First-principles data

When cubic Au1 Mo1 Ta2 (Fm-3m) is calculated with EAM (force field), the bulk modulus B is 194 GPa.
When CuNb5 (Cmmm) is calculated with r2SCAN meta-GGA, the frequency of the lowest Γ-point optical mode (negative values denote imaginary frequencies) is 110.5 cm^-1.
When fluorite-type PtAl2 (Fm-3m) is calculated with DFT (PBEsol), the average DOS within approximately ±0.2 eV of the Fermi level is 0.394 states/eV per atom and the average electron speed at the Fermi level is 9.940 10⁵ m/s.
We ran DFT-LDA on NbTaCo (Imma) (on the lattice of NbTaV) and found that its magnetic moment is 0.00 μ_B/atom.